| Crystal | Case | Method | Remark | Result |
|---|---|---|---|---|
| a single Zr adatom on bare TaC(100) | - | RPBE | the same calculation in r2SCAN+rVV10 missed its lab check on metal adatoms | adatom binding energy relative to the free atom (negative = bound) -4.039 eV |
| a shorted capacitor of tetragonal (P4mm) PbTiO3 (001) between Au(001) electrodes | 17 cation planes thick, ending in TiO2, fcc Au strained to fit the film, abrupt single-domain model | RPBE on r²SCAN+rVV10 geometries | the same calculation in HSE06 missed its lab check; the electrode is strained by up to 5.7%; sensitive to the k-mesh; a band edge is near the Fermi level in r2SCAN+rVV10, so carriers may spill into the film | conduction-band offset from the electrode Fermi level (P away from the interface) 1.01 eV; Φ_n (P pointing toward the interface) 0.16 eV; hole barrier height for polarization directed away from the interface 0.73 eV; p-type Schottky barrier with polarisation pointing towards the interface 1.58 eV |
| hydroxylated β-Ga2O3(010), with 5.8 terminal OH and 5.8 bridging OH per nm² | reaction O-H* + Ga(NEt2)3 → O-Ga(NEt2)2* + HNEt2 (first ligand exchange), 1.37 nm² cell | rev-vdW-DF2//r²SCAN+rVV10 | not checked against measurements | reactant adsorption energy (negative if bound) -1.50 eV; reaction energy ΔE, separated reactants → separated products, at the most favorable site found -1.58 eV; energy of the adsorbed products relative to the separated reactants, before desorption -1.45 eV |
| O vacancy with added 2 F near the interface of SiO2 on Si(001) (model 3) | located in Si, interface 1 at a distance of 0.3 Å | HISS | one site in one model; includes a wider rearrangement of the stack; not checked against measurements | ΔE_pass (molecular F2 reference, E_F at Si midgap, negative if exothermic) -8.41 eV; passivation reaction energy (negative if exothermic) from 2 HF, releasing H2 (Fermi level at mid-gap of Si) -2.33 eV |
| Si(110) slab with H atoms on the remaining surface sites | loss peak (mostly the Si-H stretch of SiH bonded to three Si) in the infrared difference spectrum (after less before, reacting groups only, field normal to the surface, 20 cm-1 line width) of the step Si2H6(g) → SiH3* + SiH3* (at two bonded surface atoms (bare Si and bare Ge)), 1.3 nm² surface cell | r²SCAN+rVV10 | not checked against measurements; the product may have lower forms | IR intensity loss per cell (equivalent single line of the same peak height) 11 km/mol |
| non-crystalline In–Ga–Zn oxide with [In]:[Ga]:[Zn] = 3:2:1 | O atom (bonded to 2 In and 1 Zn; 2.95 Å from the defect) at interstitial H (charge -1; as a hydroxyl; nearest metals In at 2.5 Å, In at 2.6 Å, Ga at 2.6 Å, In at 2.6 Å and In at 2.8 Å) | LAK on r²SCAN geometries | such values missed their lab check; a learned potential made the glass; it may ionize in a larger cell; metals trap two of the electrons, and in HSE06 such forms are almost never as stable as charge +1 | electric quadrupole coupling constant C_Q of the O-17 nucleus 3.60 MHz |
| gaseous HfCl3(SMe) | name: trichloro(methanethiolato)hafnium | G0W0@ωB97X-D3(BJ)//ωB97X-D3(BJ) | not checked against measurements | ionization energy of occupied level 1, counted from the highest, degenerate levels grouped 10.0 eV; ionization energy of occupied level 2, counted from the highest, degenerate levels grouped 11.0 eV; ionization energy of occupied level 3, counted from the highest, degenerate levels grouped 11.9 eV; ionization energy of occupied level 4, counted from the highest, degenerate levels grouped 12.2 eV; ionization energy of occupied level 5, counted from the highest, degenerate levels grouped 12.7 eV; ionization energy of occupied level 6, counted from the highest, degenerate levels grouped 13.2 eV |
| O vacancy with added 2 F near the interface of amorphous Al2O3 on SnO(001) | z = 2.7 Å into SnO, with z = 0 at interface 1 | r²SCAN+rVV10 | one site in one model; its depth differs with its charge; not checked against measurements | E_b relative to 2 free F atoms (positive if bound), at fixed charge q = 0 10.82 eV |